Relaxed structures from a DFT study of As on Si's site at the Si core of the 90° Shockley partial in SiC (F-43m)

They can include metastable forms and reference structures, such as a clean host or a free molecule. Learned potentials proposed many of the starting structures, and made any amorphous part.

The defect in the dipole's cell (AsC288Si287, charge -1), relaxed in r2SCAN:
576
Lattice="15.0888 -15.1411 0.0158 16.9147 15.1411 -0.0209 0 0 12.3218" pbc="T T T"
Si 17.454 -12.281 0.014
C 12.052 -10.417 0.011
Si 13.832 -9.776 0.01
C 8.441 -7.884 0.017
C 13.819 -7.884 0.007
Si 15.603 -7.251 0.006
C 15.641 -5.365 0.005
C 20.923 -5.378 0.006
Si 22.695 -4.782 0.022
Si 6.601 -4.705 0.013
Si 17.425 -4.73 0.003
C 22.75 -2.899 0.024
C 27.845 -2.918 0.007
C 6.526 -2.806 0.009
C 17.534 -2.844 0
Si 2.874 -2.2 0.013
Si 14.034 -2.2 0.001
C 2.619 -0.31 0.033
C 14.296 -0.315 0.002
Si 0.808 0.322 0.004
Si 6.024 0.369 0.036
C 16.283 2.213 -0.003
C 27.266 2.157 0.006
Si 18.083 2.843 -0.006
Si 29.04 2.83 -0.005
Si 12.835 2.895 0
C 18.157 4.736 0
C 23.549 4.682 0.029
C 12.869 4.763 0.005
Si 25.349 5.33 0.005
Si 14.635 5.375 0.002
Si 19.951 5.354 0.005
C 9.339 7.243 -0.003
C 14.638 7.255 0.005
C 19.968 7.255 0.002
Si 11.106 7.852 0.019
Si 16.403 7.886 0
Si 21.757 7.884 0.007
C 11.081 9.714 0.047
C 16.364 9.775 -0.004
C 21.731 9.79 -0.003
Si 12.827 10.354 0.006
Si 18.129 10.406 -0.007
C 18.031 12.298 -0.015
Si 14.469 12.906 -0.017
Si 10.921 0.489 0.135
Si 23.539 2.756 0.065
Si 24.519 -2.322 0.171
C 25.056 -0.499 0.606
Si 8.832 0.51 1.187
C 26.591 -0.495 1.317
C 13.051 -12.936 1.547
C 14.736 -10.407 1.549
C 20.029 -10.365 1.531
Si 16.501 -9.767 1.549
C 11.127 -7.889 1.547
C 16.487 -7.885 1.546
C 21.774 -7.879 1.538
Si 12.926 -7.253 1.549
Si 18.256 -7.245 1.544
C 12.963 -5.355 1.547
C 18.288 -5.367 1.543
C 7.549 -5.301 1.548
Si 9.368 -4.671 1.513
Si 14.769 -4.728 1.544
Si 20.06 -4.747 1.546
C 20.146 -2.867 1.539
C 14.877 -2.839 1.546
C 9.408 -2.74 1.452
Si 11.342 -2.154 1.524
Si 16.692 -2.202 1.54
C 22.171 -0.38 1.49
C 16.938 -0.317 1.525
Si 18.759 0.314 1.496
Si 30.171 0.312 1.512
C 3.259 2.229 1.535
C 13.652 2.22 1.541
C 18.963 2.203 1.528
C 8.452 2.32 1.47
Si 15.433 2.849 1.539
Si 20.793 2.805 1.533
Si 4.977 2.91 1.524
Si 10.21 2.949 1.527
C 15.499 4.738 1.542
C 20.848 4.711 1.543
C 26.242 4.665 1.54
C 10.222 4.796 1.538
Si 6.694 5.409 1.511
Si 11.996 5.381 1.545
Si 17.279 5.367 1.541
C 17.293 7.261 1.541
C 22.667 7.251 1.55
Si 13.751 7.872 1.547
Si 19.073 7.888 1.541
C 13.714 9.749 1.549
C 19.042 9.787 1.536
Si 15.463 10.393 1.537
Si 20.821 10.426 1.536
C 15.371 12.28 1.524
Si 17.109 12.929 1.524
C 16.888 14.821 1.519
Si 14.81 -12.293 1.551
Si 11.127 -9.804 1.552
Si 23.545 -7.29 1.551
Si 7.543 -7.236 1.559
C 23.54 -5.444 1.559
Si 25.289 -4.837 1.625
C 3.825 -2.815 1.557
Si 21.918 -2.268 1.553
Si 26.963 -2.33 1.555
Si 5.609 -2.153 1.573
C 5.331 -0.262 1.62
C 11.76 -0.298 1.588
Si 3.473 0.344 1.569
Si 13.51 0.328 1.56
Si 26.264 2.728 1.553
Si 22.653 5.328 1.568
C 11.99 7.243 1.556
C 25.261 -2.995 1.715
C 24.382 2.108 1.657
Si 23.916 0.233 1.869
C 9.1 -0.281 2.897
Si 8.601 -2.114 3.024
C 29.279 -0.337 3.012
Si 21.335 0.271 3.019
Si 27.399 0.264 2.964
Si 7.579 2.952 3.019
C 7.58 4.804 3.043
C 15.713 -12.927 3.09
Si 17.46 -12.283 3.094
C 12.048 -10.424 3.089
C 17.393 -10.402 3.088
Si 13.83 -9.78 3.088
Si 19.145 -9.754 3.083
C 8.441 -7.886 3.097
C 13.82 -7.889 3.086
C 19.128 -7.886 3.083
Si 15.602 -7.253 3.085
Si 20.891 -7.268 3.081
Si 10.236 -7.233 3.085
C 15.641 -5.367 3.084
C 20.9 -5.413 3.085
C 10.257 -5.307 3.072
Si 22.664 -4.842 3.092
Si 12.08 -4.707 3.086
Si 17.426 -4.73 3.082
Si 6.654 -4.644 3.095
C 22.673 -3.017 3.089
C 27.848 -2.904 3.102
C 12.163 -2.808 3.095
C 17.532 -2.847 3.079
C 6.644 -2.672 3.093
Si 2.866 -2.201 3.09
Si 14.028 -2.192 3.089
Si 19.319 -2.219 3.077
C 2.621 -0.308 3.089
C 14.302 -0.312 3.109
C 19.545 -0.332 3.055
Si 0.819 0.324 3.072
Si 10.882 0.349 3.091
Si 16.108 0.321 3.084
C 11.019 2.24 3.06
C 16.289 2.212 3.077
C 21.659 2.159 3.096
C 27.241 2.162 3.065
C 5.823 2.352 3.069
Si 18.089 2.841 3.073
Si 29.028 2.82 3.061
Si 12.8 2.854 3.076
C 12.85 4.736 3.083
C 18.162 4.737 3.078
C 23.546 4.682 3.129
Si 25.349 5.326 3.087
Si 9.345 5.401 3.074
Si 14.625 5.362 3.082
Si 19.958 5.357 3.082
C 14.631 7.245 3.085
C 9.338 7.253 3.082
C 19.978 7.265 3.08
Si 11.109 7.848 3.102
Si 16.399 7.881 3.081
Si 21.771 7.9 3.085
C 11.09 9.699 3.129
C 16.361 9.771 3.077
C 21.763 9.828 3.076
Si 12.826 10.357 3.094
Si 18.125 10.404 3.074
C 18.026 12.295 3.065
Si 14.464 12.915 3.057
Si 6.014 0.501 3.218
Si 23.528 2.758 3.186
Si 24.353 -2.346 3.268
C 23.845 -0.514 3.731
Si 8.11 0.509 4.244
C 22.304 -0.5 4.404
C 26.734 -0.382 4.548
C 8.44 2.32 4.549
C 13.036 -12.94 4.623
Si 14.804 -12.299 4.629
C 14.732 -10.41 4.63
C 20.029 -10.362 4.631
Si 11.145 -9.781 4.631
Si 16.499 -9.77 4.627
C 11.137 -7.877 4.624
C 16.485 -7.887 4.626
C 21.776 -7.878 4.621
Si 23.545 -7.28 4.637
Si 7.543 -7.236 4.638
Si 12.931 -7.248 4.624
Si 18.253 -7.249 4.623
C 12.968 -5.355 4.621
C 18.282 -5.374 4.624
C 23.542 -5.427 4.645
C 7.55 -5.304 4.633
Si 20.054 -4.76 4.622
Si 9.366 -4.669 4.621
Si 14.771 -4.728 4.625
C 20.131 -2.889 4.62
C 3.808 -2.832 4.624
C 14.884 -2.844 4.623
C 9.402 -2.739 4.619
Si 21.9 -2.325 4.611
Si 26.957 -2.273 4.632
Si 16.695 -2.202 4.619
Si 5.576 -2.15 4.628
C 16.941 -0.318 4.62
Si 3.417 0.336 4.646
Si 13.449 0.339 4.643
Si 18.74 0.317 4.603
Si 30.15 0.309 4.572
C 3.253 2.229 4.623
C 13.642 2.222 4.62
C 18.951 2.208 4.616
Si 15.431 2.846 4.617
Si 20.774 2.821 4.621
Si 26.334 2.807 4.638
Si 4.976 2.913 4.619
Si 10.201 2.901 4.597
C 15.497 4.736 4.621
C 20.841 4.722 4.627
C 26.277 4.709 4.622
C 10.217 4.767 4.609
Si 22.646 5.339 4.649
Si 6.697 5.406 4.593
Si 11.989 5.369 4.625
Si 17.279 5.364 4.619
C 11.988 7.235 4.638
C 17.292 7.257 4.62
C 22.665 7.259 4.63
Si 13.75 7.865 4.626
Si 19.072 7.884 4.62
C 13.717 9.741 4.628
C 19.038 9.781 4.614
Si 15.463 10.394 4.616
Si 20.816 10.418 4.614
C 15.369 12.285 4.603
Si 17.109 12.93 4.603
C 16.889 14.823 4.585
Si 25.298 -4.826 4.684
C 25.276 -2.975 4.74
Si 11.3 -2.157 4.651
C 5.162 -0.283 4.682
C 11.581 -0.271 4.691
C 24.555 2.141 4.742
Si 24.985 0.26 4.954
C 7.823 -0.284 5.952
Si 21.508 0.262 6.049
Si 8.326 -2.143 6.09
C 19.635 -0.336 6.102
C 29.36 -0.34 6.127
Si 27.564 0.264 6.082
C 21.689 2.16 6.138
C 5.875 2.257 6.144
Si 7.59 2.938 6.098
C 7.579 4.791 6.128
Si 9.348 5.389 6.146
C 18.031 12.299 6.147
Si 14.469 12.906 6.144
C 15.708 -12.927 6.172
Si 17.454 -12.281 6.171
C 12.052 -10.417 6.172
C 17.393 -10.397 6.169
Si 13.832 -9.776 6.171
Si 19.144 -9.738 6.162
C 8.441 -7.884 6.178
C 13.819 -7.884 6.168
C 19.134 -7.868 6.164
Si 15.603 -7.251 6.167
Si 10.238 -7.244 6.164
Si 20.901 -7.247 6.161
C 15.641 -5.365 6.166
C 20.923 -5.378 6.166
C 10.27 -5.332 6.15
Si 22.695 -4.782 6.183
Si 6.603 -4.701 6.171
Si 12.092 -4.717 6.162
Si 17.425 -4.729 6.164
C 22.75 -2.898 6.185
C 27.845 -2.918 6.169
C 6.528 -2.804 6.167
C 12.196 -2.828 6.159
C 17.534 -2.844 6.161
Si 2.875 -2.2 6.171
Si 14.035 -2.2 6.162
Si 19.33 -2.216 6.152
C 2.617 -0.309 6.193
C 14.297 -0.315 6.162
Si 0.807 0.323 6.165
Si 16.098 0.325 6.151
Si 6.053 0.364 6.168
C 16.283 2.213 6.158
C 27.265 2.157 6.167
C 11.075 2.341 6.152
Si 18.083 2.843 6.155
Si 23.539 2.756 6.226
Si 29.04 2.83 6.156
Si 12.834 2.896 6.159
C 18.157 4.736 6.161
C 23.549 4.682 6.19
C 12.869 4.763 6.165
Si 25.349 5.33 6.166
Si 14.635 5.375 6.163
Si 19.952 5.354 6.165
C 9.339 7.242 6.158
C 14.638 7.255 6.166
C 19.969 7.255 6.163
Si 11.106 7.852 6.18
Si 16.403 7.886 6.161
Si 21.758 7.885 6.168
C 11.081 9.714 6.208
C 16.364 9.775 6.157
C 21.733 9.79 6.157
Si 12.827 10.354 6.166
Si 18.129 10.407 6.154
Si 24.519 -2.322 6.332
Si 10.928 0.491 6.292
C 25.056 -0.499 6.767
Si 8.823 0.508 7.291
C 26.591 -0.495 7.478
C 9.411 -2.739 7.606
C 8.452 2.317 7.626
C 13.051 -12.936 7.708
Si 14.81 -12.293 7.712
C 14.736 -10.407 7.71
C 20.031 -10.367 7.693
Si 11.127 -9.804 7.713
Si 16.501 -9.767 7.709
C 11.127 -7.889 7.708
C 16.487 -7.884 7.707
C 21.773 -7.877 7.698
Si 12.926 -7.253 7.71
Si 23.545 -7.289 7.71
Si 7.544 -7.236 7.719
Si 18.256 -7.245 7.704
C 12.963 -5.355 7.708
C 18.287 -5.367 7.704
C 23.54 -5.444 7.72
C 7.55 -5.301 7.708
Si 9.369 -4.671 7.67
Si 14.769 -4.728 7.705
Si 20.06 -4.747 7.706
C 20.146 -2.866 7.7
C 3.827 -2.813 7.716
C 14.877 -2.839 7.707
Si 21.918 -2.268 7.714
Si 26.963 -2.33 7.716
Si 5.613 -2.158 7.726
Si 11.346 -2.158 7.682
Si 16.693 -2.202 7.701
C 22.17 -0.38 7.651
C 11.763 -0.301 7.746
C 16.938 -0.317 7.686
Si 3.468 0.347 7.721
Si 13.514 0.327 7.72
Si 18.76 0.314 7.657
Si 30.171 0.312 7.673
C 3.261 2.231 7.696
C 13.653 2.22 7.701
C 18.963 2.203 7.689
Si 26.264 2.728 7.714
Si 15.434 2.849 7.7
Si 20.793 2.805 7.694
Si 4.98 2.909 7.67
Si 10.211 2.947 7.683
C 15.499 4.738 7.703
C 20.848 4.711 7.704
C 26.242 4.665 7.7
C 10.222 4.795 7.698
Si 22.653 5.328 7.729
Si 6.694 5.413 7.663
Si 11.996 5.38 7.704
Si 17.28 5.367 7.702
C 11.99 7.243 7.717
C 17.293 7.261 7.702
C 22.667 7.252 7.71
Si 13.751 7.872 7.708
Si 19.073 7.889 7.701
C 13.714 9.749 7.71
C 19.043 9.788 7.697
Si 15.463 10.393 7.697
Si 20.822 10.426 7.696
C 15.371 12.28 7.685
Si 17.109 12.929 7.685
C 16.888 14.821 7.68
Si 25.289 -4.837 7.786
C 5.347 -0.262 7.771
C 24.382 2.108 7.818
C 25.261 -2.995 7.876
Si 23.916 0.233 8.029
C 9.115 -0.301 9.02
Si 27.399 0.264 9.125
C 17.393 -10.401 9.249
Si 13.83 -9.78 9.249
Si 19.145 -9.754 9.242
C 13.82 -7.889 9.248
C 19.129 -7.886 9.244
Si 15.602 -7.253 9.246
Si 20.891 -7.267 9.241
Si 10.236 -7.233 9.245
C 15.641 -5.367 9.245
C 20.9 -5.413 9.246
C 10.256 -5.306 9.232
Si 12.08 -4.708 9.247
Si 17.425 -4.73 9.243
C 17.532 -2.847 9.24
Si 2.868 -2.201 9.249
Si 19.319 -2.219 9.238
Si 8.598 -2.145 9.176
C 2.626 -0.307 9.249
C 19.545 -0.332 9.217
C 29.279 -0.337 9.173
Si 0.818 0.324 9.232
Si 16.109 0.321 9.246
Si 21.335 0.271 9.18
Si 10.902 0.352 9.246
C 11.019 2.239 9.22
C 16.29 2.212 9.238
C 27.241 2.162 9.226
C 5.831 2.347 9.231
Si 18.09 2.841 9.234
Si 29.028 2.82 9.222
Si 12.804 2.854 9.236
Si 7.578 2.978 9.152
C 12.85 4.736 9.244
C 18.162 4.737 9.239
C 7.578 4.814 9.201
Si 25.349 5.326 9.248
Si 9.348 5.405 9.232
Si 14.626 5.362 9.242
Si 19.958 5.357 9.243
C 14.631 7.246 9.246
C 9.338 7.254 9.243
C 19.978 7.265 9.241
Si 16.4 7.881 9.241
Si 21.771 7.899 9.246
C 16.361 9.771 9.238
C 21.763 9.827 9.237
Si 18.125 10.404 9.235
C 18.027 12.296 9.226
Si 14.464 12.915 9.217
C 15.714 -12.926 9.251
Si 17.46 -12.281 9.254
C 12.048 -10.424 9.25
C 8.441 -7.886 9.257
Si 22.664 -4.841 9.253
Si 6.654 -4.651 9.255
C 22.673 -3.017 9.25
C 27.848 -2.904 9.263
C 12.163 -2.809 9.256
C 6.645 -2.675 9.253
Si 14.029 -2.192 9.25
C 14.303 -0.312 9.271
C 21.659 2.159 9.257
Si 23.528 2.758 9.347
C 23.546 4.681 9.29
Si 11.11 7.848 9.262
C 11.09 9.7 9.29
Si 12.827 10.357 9.255
Si 24.353 -2.346 9.429
Si 5.94 0.511 9.361
C 23.845 -0.514 9.892
As 8.082 0.505 10.402
C 22.304 -0.5 10.565
C 26.734 -0.382 10.709
Si 30.15 0.309 10.732
C 8.436 2.364 10.706
C 16.89 14.823 10.746
C 13.037 -12.94 10.784
Si 14.804 -12.298 10.79
C 14.732 -10.41 10.79
C 20.03 -10.362 10.791
Si 11.145 -9.781 10.792
Si 16.499 -9.77 10.789
C 11.137 -7.876 10.785
C 16.485 -7.887 10.787
C 21.776 -7.876 10.782
Si 23.546 -7.279 10.798
Si 7.543 -7.238 10.799
Si 12.931 -7.248 10.785
Si 18.252 -7.249 10.784
C 12.968 -5.355 10.783
C 18.282 -5.374 10.785
C 23.542 -5.427 10.806
C 7.549 -5.305 10.795
Si 20.054 -4.76 10.783
Si 25.299 -4.825 10.845
Si 9.365 -4.674 10.783
Si 14.771 -4.729 10.786
C 20.131 -2.889 10.781
C 3.81 -2.831 10.785
C 14.884 -2.844 10.784
C 9.399 -2.736 10.781
Si 21.9 -2.325 10.772
Si 26.957 -2.273 10.793
Si 5.578 -2.16 10.79
Si 11.303 -2.158 10.813
Si 16.695 -2.202 10.78
C 5.174 -0.281 10.839
C 16.941 -0.318 10.782
Si 3.411 0.337 10.809
Si 13.451 0.34 10.804
Si 18.74 0.317 10.764
C 3.256 2.23 10.783
C 13.642 2.222 10.781
C 18.951 2.208 10.777
Si 15.432 2.846 10.778
Si 20.774 2.82 10.782
Si 26.334 2.807 10.799
Si 4.975 2.918 10.787
Si 10.223 2.909 10.76
C 15.497 4.736 10.781
C 20.841 4.722 10.788
C 26.277 4.709 10.783
C 10.215 4.768 10.769
Si 22.646 5.339 10.81
Si 6.696 5.41 10.756
Si 11.992 5.371 10.787
Si 17.279 5.364 10.78
C 11.988 7.236 10.799
C 17.292 7.257 10.781
C 22.664 7.258 10.791
Si 13.751 7.866 10.787
Si 19.072 7.884 10.781
C 13.717 9.741 10.789
C 19.039 9.781 10.775
Si 15.463 10.394 10.777
Si 20.816 10.416 10.775
C 15.37 12.286 10.764
Si 17.11 12.93 10.763
C 25.276 -2.975 10.901
C 11.577 -0.271 10.851
C 24.555 2.141 10.903
Si 24.985 0.26 11.115
C 7.803 -0.295 12.169
Si 21.508 0.261 12.21
Si 27.564 0.263 12.243
C 15.708 -12.927 12.332
C 17.393 -10.397 12.33
Si 19.143 -9.737 12.325
C 19.134 -7.868 12.324
Si 10.238 -7.244 12.326
Si 20.902 -7.248 12.323
C 10.269 -5.331 12.313
Si 12.091 -4.716 12.323
C 12.194 -2.827 12.321
Si 8.33 -2.167 12.266
Si 19.33 -2.216 12.313
C 19.635 -0.336 12.263
C 29.361 -0.34 12.288
Si 16.098 0.325 12.312
C 21.689 2.16 12.299
C 5.872 2.258 12.309
C 11.074 2.34 12.315
Si 7.581 2.948 12.285
C 7.579 4.795 12.289
Si 9.349 5.391 12.311
